We ran PBEsol+U on an iron substitutional on tungsten in α-WO3 (P4/nmm) (25% Fe doping) and found that its total spin magnetic moment of the cell is 3.928 Bohr magnetons and its max. atomic spin moment ms is 1.964 Bohr magnetons. When a phosphorus substitutional on carbon (site 3 of 3) in Mo5Ta3C4N4 (Cm) (1/8 substitution) is calculated with r2SCAN+SOC, the density of states N(E) averaged over approximately EF ± 0.4 eV is 0.329 states/eV per atom. When a (001)-oriented surface of Bi4ScMg2Ba2 (C2/m) (14.4 Å thick) is calculated with DFT-LDA, the E_vac − EF is 2.1 eV. We ran HSE06 hybrid DFT on Ga substituting for Pd in TiPd2 (I4/mmm) (1 in 18) and found that its density of states N(E) averaged over approximately EF ± 0.4 eV is 0.370 states/eV per atom. We ran r2SCAN meta-GGA on the (100) surface of ScGeTaO6 (P42nm) (9.3 Å film) and found that its calculated band gap Eg is 3.2 eV. We ran r2SCAN meta-GGA on a neutral vacant barium site (site 2 of 2) in In2Ba2O5 (C2/c) (36-site supercell) (remark: doubtful: the moment doesn't fit the electron count, so bands are partly filled on this k-mesh) and found that its total spin magnetic moment of the cell is 1.875 Bohr magnetons and its max. atomic spin moment ms is 0.846 Bohr magnetons. We ran B3PW91 on Sr2CdBi2 (Cmc21) and found that its calculated band gap Eg is 0.7 eV. When the (110) surface of CaPb (P4/mmm) (20.1 Å film) is calculated with r2SCAN+SOC, the E_vac − EF is 2.9 eV. We ran r2SCAN-L on NiFeZr4 (I422) and found that its density of states N(E) averaged over approximately EF ± 0.4 eV is 1.128 states/eV per atom. We ran r2SCANh on GaIn3S3Se3 (R3) and found that its calculated largest spacing between adjacent energy levels near the Fermi level is 0.564 eV and its calculated energy separation between the highest filled and lowest empty states is 0.564 eV. We ran HSE06 hybrid DFT on a (100)-oriented surface of CdO (I4/m) (9.0 Å thick) and found that its electron affinity is 4.2 eV. We ran DFT (PBEsol) on a neutral vacant tellurium site in Hf4S2Se5Te (Pm) (pure-element reservoirs, 48-atom supercell) (remark: doubtful: it includes the strain energy of another functional's geometry) and found that its E_form is 2.3 eV. When a thin (110)-oriented layer of Al2Ni2PtRu (about 8 Å thick, with silver in place of the outermost aluminum) is calculated with DFT (PBEsol), the E_vac − EF is 5.0 eV. We ran r2SCAN meta-GGA on the (110) surface of CV2 (Pbcn) (10.6 Å film) and found that its E_vac − EF is 3.1 eV. When neutral antisite zinc on the chromium sublattice in CrZnScO4 (Imma) (28-site supercell) is calculated with PBE0 (remark: doubtful), the calculated largest spacing between adjacent energy levels near the Fermi level is 2.144 eV. When a germanium substitutional on aluminum (5-fold site) in Al8Ag3Y3 (C2/m) (1/16 substitution) is calculated with r2SCAN+D3(BJ), the density of states N(E) averaged over approximately EF ± 0.4 eV is 0.356 states/eV per atom. When ScSbO4 (Cmmm) is calculated with MACE-MPA-0 (machine-learned potential), the bulk modulus is 161 GPa. When YB4 (P4/mbm) is calculated with SCAN, the density of states N(E) averaged over approximately EF ± 0.4 eV is 0.110 states/eV per atom. We ran DFT-LDA on Al2Ti3 (R-3m) and found that its density of states N(E) averaged over approximately EF ± 0.4 eV is 1.010 states/eV per atom, its DOS spin polarization near EF is -0.12 % and its max. atomic spin moment ms is 0.434 Bohr magnetons. We ran DFT (PBEsol) on a tin substitutional on aluminum (next to 1 C and 3 N) in Al6C3N2 (R-3m) (1/24 substitution) (remark: doubtful) and found that its total spin magnetic moment of the cell is 0.152 Bohr magnetons and its max. atomic spin moment ms is 0.002 Bohr magnetons. When a neutral Al-on-Na antisite in NaAlP2S6 (Fdd2) (40-atom cell) is calculated with HSE06 hybrid DFT, the calculated energy separation between the highest filled and lowest empty states is 1.783 eV. We ran SevenNet-0 (machine-learned potential) on a neutral vacant lanthanum site in Ni2LaMgSi2 (P-3m1) (pure-element reservoirs, 24-atom supercell) and found that its E_form is 3.3 eV. We ran PBEsol+D3 on a (100)-oriented surface of ordered In0.4Ga0.6Sb (I-4m2) (8.9 Å thick) and found that its calculated min. direct gap is 0.559 eV. Measurements on bulk In0.4Ga0.6Sb (alloy, F-43m) find a band gap of 0.4 eV (polycrystal, 300 K, electrical and optical). We ran DFT (PBEsol) on a neutral vacant titanium site in Al3Mn4Ti2 (P-3m1) (pure-element reservoirs, 36-atom supercell) and found that its E_form is 3.4 eV. When a (010)-oriented surface of In5NP3As (Cm) (8.1 Å thick) is calculated with MS1 (remark: doubtful: it includes the strain energy of another functional's geometry), the surface formation energy is 0.6 J/m^2. When a neutral vacant fluorine site in AsOF (Pna2_1) (24-site supercell) is calculated with GW (G0W0@r2SCAN), the calculated energy separation between the highest filled and lowest empty states is 3.714 eV. We ran r2SCAN+D3(BJ)-ATM on the (110) surface of Mg2GeSiN4 (Pmn21) (8.4 Å film) and found that its IP is 4.6 eV. When AlW4Ta5 (P4/mmm) is calculated with r2SCAN+SOC (remark: doubtful: it includes the strain energy of another functional's geometry), the formation energy from the elements is -0.1 eV atom⁻¹. When Zr substituting for Sc (site 1 of 2) in YSc3Sb4 (Cmmm) (1 in 12) is calculated with DFT (PBEsol), the density of states N(E) averaged over approximately EF ± 0.4 eV is 0.228 states/eV per atom. When the (11-20) surface of Mg2Cd3SeTe4 (R3m) (4.5 Å film) is calculated with r2SCAN meta-GGA, the IP is 5.9 eV. When DyNaSe2 (R-3m) is calculated with r2SCAN meta-GGA, the average volume per atom is 26 Å³ per atom. When a niobium substitutional on tantalum (next to 3 S and 3 Se) in Ta2Hf2SSe7 (P3m1) (1/6 substitution) is calculated with rVV10, the substitutional energy is -0.2 eV.